Compound & Method & Result \\
\hline
Zr3Si5 on Si, 3/3 Ga in plane 1, doped to 2.5 × 10²⁰ cm⁻³ & LDA & work of separation 3.00 J/m²; Fermi level's depth in the slab's own bands 0.00 eV; log10 of the n-type contact resistivity -9.05 Ω cm²; log10 of the p-type contact resistivity -8.89 Ω cm² \\
Σ5(210) Cu bicrystal with O and Zr at the boundary & PBE & work of separation 1.70 J/m²; segregation energy -2.23 eV per solute; boundary expansion 1.21 Å \\
HfN on 3 nm HfO2 and 0.5 nm SiO2, oxygen plane with 2 C and 1 N & DFT (PBE) & work of separation 8.34 J/m² \\
NbC gate on 2.15-nm-thick HfO$_{2}$ and 0.4-nm-thick SiO$_{2}$ with 3 oxygen-plane and 4 contact-plane vacancies, a capping plane containing 1 Al and 2 Zr, and a second plane containing 2 N & PBEsol rigid separation & work of separation 8.22 J/m² \\